First-principles data

With r²SCAN+rVV10, we obtain for Ta2Mo in I4/mmm, no. 139 a formation energy of -0.16 eV per atom.
With HSEsol, we obtain for Sc7TaW12O48 in P1, no. 1 a formation energy of -2.61 eV per atom.
With r²SCAN, from the Fermi surface, we obtain for Fe3Co4Si in I4/mmm, no. 139 a mean plasma frequency of 5.69 eV.
Calculations on calcium ferrite-type SrIn2O4 with derived from HSE06, and from the study of doping limits (r²SCAN, against HSE06's band edges) yield a span between the two doping limits of 3.11 eV.
With RPBE, we obtain for the (20-1) surface of CeNiCu in C2/m an adsorption energy of O by RPBE of -2.24 eV, an adsorption energy of CO by RPBE of -1.38 eV and an adsorption energy of O less that of CO by RPBE of -0.86 eV.
Calculations on Mo16TcNi31 in Fmm2 (no spin) with r2SCAN meta-GGA yield a density of 9.85 g/cm³, a cohesive energy of 5.04 eV/atom and a states at Fermi level of 0.674 per eV per atom.
Calculations on the (113) surface of Fe5Ni7 in P4/mmm with r2SCAN meta-GGA yield an adsorption energy of whole H2S in r2SCAN of -0.64 eV.
With r2SCAN meta-GGA, we obtain for the (001) facet of Ba3Pt2Zn in Pnma, no. 62 a work function of 2.47 eV.
With r2SCAN meta-GGA, we obtain for the (01-12) facet of Ni3(O2)4 in R-3, no. 148 a surface energy of 0.72 J/m².
With r2SCAN meta-GGA, we obtain for an O interstitial in ScO in Pmmn, no. 59 a binding energy of one added O atom of 6.16 eV, a volume that one added O atom takes up of 8.4 Å³ and a change of the cell's net moment with one O atom added of 0.53 μB.
With r2SCAN meta-GGA, we obtain for Mn2TiSe4 in Cm, no. 8 a bulk modulus of 52 GPa.
With HSE06 hybrid DFT, we obtain for scheelite GdTaO4 a theoretical band gap of 6.18 eV.